compound & symmetry & system & theory & result \\
\hline
Pd$_{2}$ZrSb (10$\bar{1}$0) surface & No. 194 & 11.5-Å-thick slab & DFT-r2SCAN & mean NN distance 2.677 angstrom; film thickness measured between the outermost atomic centers 9.875 angstrom; min. internuclear distance 2.573 angstrom \\
HfTaSSe3 & Pm & sheet, 1 layer & r2SCAN+D3(BJ) & mean NN distance 2.547 angstrom; z$_{max}$ − z$_{min}$ of the atomic positions 3.233 angstrom; a-axis length 3.575 angstrom; length of lattice vector b 6.217 angstrom \\